Q: What does r2SCAN+rVV10 give for La3AuN [Ima2, no. 46]?
A: The plasma frequency is 3.01 eV, the rms Fermi velocity is 3.67 ×10⁵ m/s, the resistivity times mean free path is 20.9 ×10⁻¹⁶ Ω m², the lowest plasma frequency is 2.90 eV, the highest plasma frequency is 3.17 eV and the resistivity times mean free path along best axis is 19.3 ×10⁻¹⁶ Ω m².

Task: estimate the DFT (r2SCAN) result for Li2PdP4O12 [P-1, no. 2].
Answer: mean Bader charge (Li) 0.92 e, mean Bader charge (Pd) 1.03 e, mean Bader charge (P) 3.88 e and mean Bader charge (O) -1.53 e

Task: estimate the r2SCAN+rVV10 result for Rb3CuSe2 [R-3c, no. 167].
Answer: energy above hull 0.0 meV/atom, cohesive energy 3.04 eV/atom and density 3.56 g/cm³

Task: estimate the DFT (r2SCAN) result for IrPt3Ge4 [Pm].
Answer: interband ε2 (3 eV) 18 and interband ε2 (5 eV) 12